Computed values

Calculations on triclinic Si4SeS5O2 [P1, triclinic] with PBEsol yield a ΔHf of -1.1 eV atom⁻¹. Calculations on monoclinic RbK2TlI4 [P2/m, monoclinic] with rSCAN (remark: doubtful: it includes the strain energy of another functional's geometry) yield a ΔHf of -1.6 eV atom⁻¹. With TM, we obtain for ZrAu [P4/nmm] a ΔHf of -0.5 eV atom⁻¹. Calculations on trigonal LaAl2B2 [P-3m1, trigonal] with vdW-DF-cx yield a ΔHf of -0.2 eV atom⁻¹. Calculations on monoclinic Pb2ZnO2Br2 [C2/m, monoclinic] with r2SCAN (remark: doubtful: it includes the strain energy of another functional's geometry) yield a ΔHf of -1.4 eV atom⁻¹. With RPA@PBEsol, we obtain for cubic PtRu3 [Pm-3m, cubic] (remark: doubtful: it includes the strain energy of another functional's geometry) a ΔHf of 0.0 eV atom⁻¹. Calculations on tetragonal LaInO [P4/nmm, tetragonal] with HSE06 yield a ΔHf of -2.2 eV atom⁻¹. With r2SCAN, we obtain for cubic Sr2HfAlO6 [Fm-3m, cubic] a ΔHf of -3.3 eV atom⁻¹. Calculations on AgIn2AlF6 [Fm-3m] with HSE06 yield a ΔHf of -2.4 eV atom⁻¹. With WC, we obtain for hexagonal Na6AgAuO2 [P-6m2, hexagonal] (remark: doubtful: it includes the strain energy of another functional's geometry) a ΔHf of -0.6 eV atom⁻¹. With optPBE-vdW, we obtain for monoclinic Cs4H4TeSSe2 [Cm, monoclinic] a ΔHf of -0.8 eV atom⁻¹. Calculations on orthorhombic Ti3Os [Immm, orthorhombic] with PBEsol yield a ΔHf of -0.4 eV atom⁻¹. With HSE06, we obtain for tetragonal LaNiCuSi2 [I-4m2, tetragonal] a ΔHf of -0.7 eV atom⁻¹. Calculations on SrCaAuBi [F-43m] with PET-OMAD-S (machine-learned potential) yield a ΔHf of -0.8 eV atom⁻¹. Calculations on monoclinic In2AlSb3 [Cm, monoclinic] with PET-OMAD-S (machine-learned potential) yield a ΔHf of 0.0 eV atom⁻¹. With OFR2, we obtain for orthorhombic Ca2Rh2Zn [Immm, orthorhombic] a ΔHf of -0.4 eV atom⁻¹. Calculations on tetragonal ordered Ba0.5Sr1.5Zn [P4mm, tetragonal] with HSE06 (remark: doubtful: it includes the strain energy of another functional's geometry) yield a ΔHf of -0.1 eV atom⁻¹. With HSE06, we obtain for AgCu6In [P-6m2] a ΔHf of 0.0 eV atom⁻¹. Calculations on cubic Nb6GePt [Pm-3, cubic] with PET-OMat-S (machine-learned potential) yield a ΔHf of -0.3 eV atom⁻¹. Calculations on cubic Pt2CuIn [Fm-3m, cubic] with r2SCAN yield a ΔHf of -0.4 eV atom⁻¹. With HSE06, we obtain for orthorhombic discandium trisulfide (Sc2S3) [Pnma, orthorhombic] a ΔHf of -2.0 eV atom⁻¹. When Sc2S3 (Fddd) is measured, the formation enthalpy is -1171.5 kJ/mol (298 K). Calculations on orthorhombic ordered Al0.375In0.625 [Amm2, orthorhombic] with HSE06 yield a ΔHf of 0.2 eV atom⁻¹. Calculations on monoclinic ordered InBr0.75Cl0.25 [Cm, monoclinic] with PBEsol yield a ΔHf of -0.8 eV atom⁻¹. Calculations on orthorhombic CaMg2VO4 [Cmmm, orthorhombic] with HSE06 (remark: not the ground state) yield a ΔHf of -2.7 eV atom⁻¹. Calculations on orthorhombic dimanganese nitride (Mn2N) [Pnnm, orthorhombic] with revTPSS (remark: doubtful: it includes the strain energy of another functional's geometry) yield a ΔHf of -0.3 eV atom⁻¹. With WC, we obtain for Ag2BiGaSe4 [I-4] a ΔHf of -0.2 eV atom⁻¹. Calculations on monoclinic ordered Si0.5Ge0.125Sn0.375 [P2, monoclinic] with PBEsol yield a ΔHf of 0.1 eV atom⁻¹. With HSE06, we obtain for rhombohedral ordered In0.8Al0.2Sb [R3m, rhombohedral] a ΔHf of -0.2 eV atom⁻¹. With r2SCAN, we obtain for Mg2CdSc6In3 [C2/m] a ΔHf of -0.4 eV atom⁻¹. With PBEsol, we obtain for monoclinic Rh2Co3Ni [C2/m, monoclinic] a ΔHf of 0.1 eV atom⁻¹. With RPA@r²SCAN, we obtain for cubic ordered Ta0.5Nb0.5W0.5Mo0.5 [F-43m, cubic] a ΔHf of -0.1 eV atom⁻¹. Calculations on orthorhombic OsAsSb [Pmn2_1, orthorhombic] with r2SCAN yield a ΔHf of -0.2 eV atom⁻¹.